Simulation summary

We ran DFT-LDA on Hf4GaPbAs6 in I-42m and found that its volume is 18.8 Å³/atom.
When AlO in I4/mmm is calculated with G0W0+BSE, the refractive index at 589 nm with excitons is 2.146.
We ran HSE on MoTi8 in I4/mmm and found that its energy of formation is 0.12 eV/atom.
When ordered Cd0.25Hg0.25Zn0.5S in P-42m is calculated with HSE, the lattice constant a is 5.629 Å, the lattice constant c is 5.724 Å, the density is 5.237 g/cm³ and the mean distance to the nearest neighbour is 2.412 Å.
We ran optB88-vdW on Sn2MoHfS8 in C2/m (-0.75% isotropic strain within the (010) plane) and found that its volume is 23.0 Å³/atom.
We ran GGA-PBEsol on Zr3Mg in I4/mmm (+1.5% isotropic strain within the (001) plane) (remark: without LO-TO splitting) and found that its top optical phonon is 261 cm-1.
When ordered Mg0.75Cd0.25Ge2 in R-3m is calculated with AM05, the density of states within about 0.4 eV of the Fermi level is 0.269 states/eV per atom.
We ran GGA-PBEsol on ZnRh2Mo in P4/mmm and found that its elastic constant C13 is 187.2 GPa, its elastic constant C33 is 303.9 GPa, its elastic constant C44 is 149.1 GPa, its Poisson's ratio (Hill average) is 0.289, its longitudinal speed of sound in a polycrystal is 5.956 km/s and its transverse speed of sound in a polycrystal is 3.243 km/s.
When InAlO3 in R3m is calculated with GGA-PBEsol, the theoretical smallest direct gap is 2.396 eV.
When Al3Ba2Si in P-6m2 is calculated with r²SCAN (remark: doubtful), the resistivity from phonons at 300 K (along c) is 676.6 μΩ cm.
We ran r2SCAN+rVV10 on AuMnF6 in R-3 (remark: doubtful: it includes the strain energy of another functional's geometry) and found that its energy of formation is -2.00 eV/atom.
We ran GGA-PBEsol on TaRb2CsSe4 in I-42m and found that its hole mass (harmonic mean over directions) is 1.196 m_e.